Calculated properties

According to HSE06@PBE, MgS2(11-20) surface (space group R-3m) (film thickness 3.9 Å) has a computed VBM–CBM gap of 2.78 eV. At the optPBE-vdW level, the (110) surface of Li2ZnSi (space group F-43m) (8.5 Å film) shows a computed VBM–CBM gap of 0.00 eV. At the DFT-PBEsol level, a (11-20) surface slab of InSc2S (thickness ≈ 9 Å, indices referred to the ordered cell, Te substituted for the outermost S) shows a computed VBM–CBM gap of 0.00 eV. According to TM, RhCuSe4 (space group P2/m) has a computed VBM–CBM gap of 0.00 eV.